{"formula": "Bi₃SbTe₆", "sg": "R3̄m", "case": "phosphorus substitutional on tellurium, ordered alloy, 6c site, 3 Bi neighbours at a mean 3.07 Å, most favourable growth conditions, Δμ_P = 0 eV and Δμ_Te = -0.22 eV relative to the elements", "xc": "r2SCAN+rVV10 with HSE06 band edges + a hydrogenic model with r2SCAN's band mass", "remark": "not checked against measurements", "formation energy (charge 0, Fermi level at VBM) [eV]": 1.17}
{"formula": "2×1-reconstructed Si₀.₅Ge₀.₅(100) surface, one Cl per dimer atom", "case": "etch step (*Ge)(*GeCl)(*Si)SiCl + H(g) → Si-H-Ge, with the radical bridging the two atoms whose bond has parted (H• breaking the Si-Ge back bond, from the Si side), 1.22 nm² supercell", "xc": "rev-vdW-DF2//r2SCAN+rVV10", "remark": "not checked against measurements; one random arrangement of the alloy; the product isn't quite the equation's", "ΔE (separated reactants → product, best site) [eV]": -1.11}
{"formula": "silicon dangling bond back-bonded to three oxygen atoms near the interface of SiO₂ with Si₀.₇₅Ge₀.₂₅(001) coherently strained to Si", "case": "3.6 Å into the amorphous SiO2 from interface 2, total charge 0, reaction: Si-H + H2S → Si-SH + H2", "xc": "r2SCAN", "remark": "one path at one site in one model; the products have a lower arrangement; not checked against measurements", "Ea,rev [eV]": 1.96, "ΔE_rxn [eV]": -0.25}
{"formula": "O-deficient, Mg-doped monoclinic Hf₀.₇₅Zr₀.₂₅O₂ (P21/c), 6.25% of cation sites holding Mg and 3.12% of O sites empty for charge neutrality", "case": "fully relaxed Hf₂₃Zr₇Mg₂O₆₂ supercell, one special quasi-random structure", "xc": "r2SCAN+rVV10", "remark": "not checked against measurements", "Hill-averaged bulk modulus [GPa]": 207, "isotropic aggregate shear modulus, (GV + GR)/2 [GPa]": 96}
{"formula": "ordered Hf₀.₅Zr₀.₅O₂", "sg": "Pc", "case": "complex of a tungsten substitutional on hafnium and a magnesium substitutional on hafnium, polar orthorhombic polymorph, (001) planes occupied alternately by hafnium and zirconium, defect with net charge -1, electron spin 1/2 and symmetry close to C1", "xc": "PBEsol on HSE06 geometries", "total hafnium spin population [electrons]": 0.01, "total magnesium spin population [electrons]": 0.00, "total oxygen spin population [electrons]": 0.25, "total tungsten spin population [electrons]": 0.68, "total zirconium spin population [electrons]": 0.07}
{"formula": "clean m-ZrO₂(1̄11)", "case": "surface Zr atom (bonded to 7 O, and to F of the adsorbate; 1.4 Å below the adsorbate-free surface's top heavy atom) beside reacted CF2 (split into CF (on O and Zr) and F (on Zr)), 0.75 nm⁻² coverage", "xc": "PBEsol ΔSCF on r2SCAN+rVV10 geometries", "remark": "its lab check passed, but had no case like this; other products may be lower; less sure for a transition metal in a compound", "EB(Zr 3d5/2) − EB(substrate Zr 3d5/2) [eV]": -0.20}
{"formula": "vacancy-compensated Ca-substituted B1-AlN (dopant cation fraction 12.5%, 4.17% of N sites empty)", "case": "fully relaxed Al₄₂Ca₆N₄₆ supercell, one special quasi-random structure", "xc": "r2SCAN+rVV10", "remark": "not checked against measurements", "cell parameter a [Å]": 4.167}
{"formula": "NiAl", "sg": "Pm-3m", "case": "randomly placed Sb atoms on Al sites, 2.8 per 100 lattice sites, or 6% of the Al sites", "xc": "r2SCAN on PBEsol geometries", "DOS at EF [states/(eV atom)]": 0.37}